gaseous Ru(Me-amd), name: (N,N'-dimethylacetamidinato)ruthenium
functional: ωB97M-V//ωB97X-D3(BJ)
remark: a ground state's spin is unsure; not a one-electron transition, so may not be a spectrum's first strong band
energy change of the cation on relaxation from the neutral geometry: -0.62 eV

missing O atom near the interface of SiO₂ with 4H-SiC(11̄00), 2-coordinated site (all Si) in amorphous SiO₂, 0.3 Å away from interface 2
functional: HISS
remark: one site in one model; a metastable level in HSE06; the same calculation in HSE06 missed its lab check
+2/+1 trap level above the valence band edge of 4H-SiC: 0.60 eV
+1/0 trap level above the valence band edge of 4H-SiC: 0.39 eV

step in which adsorbed NH₃ and adsorbed O react to give adsorbed NH₂ and adsorbed OH on Co/Si-terminated CoSi(100)
functional: optB88-vdW//rev-vdW-DF2
remark: not checked against measurements
reaction energy with each species adsorbed separately: -0.07 eV

gas-phase dissociation HNEtMe → NEtMe + H, parent molecule: ethylmethylamine
functional: B2GP-PLYP-D3(BJ)//ωB97X-D3(BJ)
remark: not checked against measurements
bond dissociation energy (BDE) at 0 K: 3.85 eV

[FeF(H₂O)₅]²⁺ dissolved in water, spin-5/2 octahedral complex
functional: B3LYP-D4/C-PCM with no outer waters
O-H bond distance (most positive H): 0.973 Å
zero-point energy (ZPE): 331.6 kJ/mol
CN(Fe): 6

Si (Fd3̄m), ordered alloy formed by replacing 1 out of every 32 Si atoms with C, neutral Si₃₁C supercell, space group I4̄3m, uniaxial tension along [111], all other stress components relaxed
functional: r2SCAN
remark: not checked against measurements; earlier instabilities weren't tested
Δσ_ideal/σ_ideal(pure host): -9.7 %

a parallel bilayer of WSi2N4 in AbBcBbA BcCaCcB stacking, sites lettered from the bottom, anions in capitals, in an applied vertical field D/ε0, positive upward, atoms held fixed, steps are vacuum above minus below, without the applied field's own drop
functional: rev-vdW-DF2
remark: not checked against measurements
potential step ΔV under a vertical field of -2 V/nm: -2980.9 mV
potential step ΔV under a vertical field of -1 V/nm: -1420.9 mV
potential step ΔV under a vertical field of -0.4 V/nm: -484.8 mV
potential step ΔV under a vertical field of 0 V/nm: 139.2 mV
potential step ΔV under a vertical field of 0.4 V/nm: 763.2 mV
potential step ΔV under a vertical field of 1 V/nm: 1699.4 mV

layer of adsorbed C2H5C5H4 on a Ru(101̄1) slab, simulation cell of 0.93 nm² in the surface plane
functional: rev-vdW-DF2
remark: not checked against measurements; a forced packing, past saturation
mean reaction energy per adsorbate for forming the adlayer from CH₄(g) and H₂(g), at 4.3 nm⁻²: 5.86 eV